Crystal  Functional  Remark  log10 of the upper-bound bimolecular rate constant in cm³/(molecule·s) at 100 °C (high-pressure limit)  log10 of the upper-bound bimolecular rate constant in cm³/(molecule·s) at 200 °C (high-pressure limit)  log10 of the upper-bound bimolecular rate constant in cm³/(molecule·s) at 300 °C (high-pressure limit)  log10 of the upper-bound bimolecular rate constant in cm³/(molecule·s) at 400 °C (high-pressure limit)
the gas-phase ligand exchange HfH3Cl + BH3 → HfH4 + BH2Cl  collision-limit rate theory on CCSD(T)//ωB97X-D3(BJ)  not checked against measurements; no saddle was found, and the real rate may be far lower; the pair may be trapped as a complex  -27.8  -23.9  -21.4  -19.6